Computed values

With RPBE//r2SCAN+rVV10, we obtain for the reaction N-H* + Hf(OtBu)4 → N-Hf(OtBu)3* + tBuOH (Hf(OtBu)4 = tetrakis(tert-butoxo)hafnium) on (111)-oriented TiN terminated by a full monolayer of NH instead of the next plane of nitrogen (supercell area of 1.47 nm²) (remark: not checked against measurements) a reaction energy from the separated reactants to the separated products of 1.85 eV.
With r2SCAN+rVV10, we obtain for the reaction O-H* + MoO2Cl2 → O-MoO2Cl* + HCl on aminated monoclinic HfO2(001), with 3.8 bridging NH2 and 3.8 bridging OH per nm² (1.06 nm² cell) (remark: not checked against measurements; the slab has a lower form) a reaction energy from the separated reactants to the separated products of -0.73 eV.
Calculations on the reaction Mo(C6H6)(C6H6·H)* + H2 → Mo(C6H6·H)(H2)* + C6H6 (with the co-reactant's H-H bond parted) on methylated amorphous SiO2 (a model of SiOCH), with 2.8 Si-CH3 and 1.4 OH per nm², carrying the product of O-H* + Mo(C6H6)2 → O-Mo(C6H6)(C6H6·H)* (supercell area of 1.45 nm²) with ωB97M-V//r2SCAN+rVV10 (remark: not checked against measurements; one patch of a glass that a learned potential made; the slab may have a lower form) yield a reaction energy from the separated reactants to the separated products of 0.81 eV.
Calculations on the reaction Ru(EtCp)* + H2 → RuH(EtCp)* + H* (with that H on an atom that held the fragment) on amorphous MoO3 with 4.1 OH per nm² (a model of molybdenum's native oxide), carrying the product of O-H* + Ru(EtCp)(dmpd) → O-Ru(EtCp)* + Hdmpd (supercell area of 1.46 nm²) with r2SCAN+rVV10 (remark: not checked against measurements; one patch of a glass that a learned potential made; the precursor's own reaction is doubtful) yield an E(adsorbed products) − E(separated reactants) of -0.40 eV.
With optB88-vdW//r2SCAN+rVV10, we obtain for the reaction [C6H6N]* + HfCl4 → Cl* + [C6H6N]HfCl3* at a full inhibitor layer of aniline (bound by aniline → C6H6N* + ½ H2; 2.7 per nm²) on clean tungsten (110) surface (supercell area of 1.48 nm²) (remark: not checked against measurements) an E(adsorbed products) − E(separated reactants) of -1.03 eV.
Calculations on the reaction Ge-H* + MoOCl4 → Ge-Cl* + MoHOCl3 on hydrogen-passivated Si0.5Ge0.5(100)-(2×1) surface with a single H on every dimer atom (supercell area of 1.22 nm²) with r2SCAN+rVV10 (remark: not checked against measurements; one random arrangement of the alloy) yield an E(adsorbed products) − E(separated reactants) of -0.46 eV, a reaction energy from the separated reactants to the separated products of -0.06 eV and an energy cost of desorbing the volatile by-product of 0.40 eV.
With optB88-vdW//r2SCAN+rVV10, we obtain for the reaction Ru(EtCp)2 → C14H17Ru* + H* (by C-H scission; Ru(EtCp)2 = bis(ethylcyclopentadienyl)ruthenium) at a full inhibitor layer of butyl(dimethylamino)dimethylsilane (bound by SiMe2(nBu)(NMe2) → SiC8H20N* + ½ H2; 1.3 per nm²), less one molecule per cell, on bare Cu(111) (1.48 nm² cell) (remark: not checked against measurements; the inhibitors move aside, over an unknown barrier) an E(adsorbed products) − E(separated reactants) of 0.08 eV.
With rev-vdW-DF2//r2SCAN+rVV10, we obtain for the reaction Ru(chd)(CO)3 → RuC9H8O3* (in which its C bonds to the surface's N; Ru(chd)(CO)3 = tricarbonyl(1,3-cyclohexadiene)ruthenium) on bare c-TaN(100) (distorted) (supercell area of 1.54 nm²) (remark: not checked against measurements; a structure isn't fully relaxed; its electronic state is in doubt; the ideal slab's distortion is peculiar to this cell) an E(adsorbed products) − E(separated reactants) of -2.29 eV.
Calculations on the reaction MoO2Cl2 → MoO2Cl2* (between the inhibitors) at a full inhibitor layer of pyridine (bound by pyridine → C5H4N* + ½ H2; 4.6 per nm²) on clean molybdenum (110) surface (supercell area of 1.54 nm²) with optB88-vdW//r2SCAN+rVV10 (remark: not checked against measurements; the inhibitors move aside, over an unknown barrier) yield an E(adsorbed products) − E(separated reactants) of -2.84 eV.
With rev-vdW-DF2//r2SCAN+rVV10, we obtain for the reaction Hf(NMe2)4 → C8H23HfN4* + H* (by C-H scission; Hf(NMe2)4 = tetrakis(dimethylamido)hafnium) at a full inhibitor layer of butyl(dimethylamino)dimethylsilane (bound by SiMe2(nBu)(NMe2) → SiC8H20N* + ½ H2; 1.9 per nm²), less one molecule per cell, on clean ruthenium (0001) surface (supercell area of 1.57 nm²) (remark: not checked against measurements; no path to this product was searched; the inhibitors move aside, over an unknown barrier) an E(adsorbed products) − E(separated reactants) of -2.22 eV.
Calculations on the reaction Ru(C6H6)* + H2 → RuH(C6H6·H)* on hydroxylated monoclinic ZrO2(-111), with 4.5 bridging OH per nm², carrying the product of Ru(C6H6)(chd) → Ru(C6H6)* + chd (supercell area of 1.33 nm²) with r2SCAN+rVV10 (remark: not checked against measurements; the path runs on past a lower product) yield an E(adsorbed products) − E(separated reactants) of -0.04 eV.
With rev-vdW-DF2//r2SCAN+rVV10, we obtain for the reaction Ru(dmbd)(CO)3 → RuC9H10O3* (in which the surface's Si-N bond parts; Ru(dmbd)(CO)3 = tricarbonyl(2,3-dimethylbutadiene)ruthenium) on amorphous Si3N4 with 4.3 F and 4.3 NH per nm² (1.16 nm² cell) (remark: not checked against measurements; its edge-sharing tetrahedra may be unusually reactive; one patch of a glass that a learned potential made; the slab has a lower form) an E(adsorbed products) − E(separated reactants) of -0.28 eV.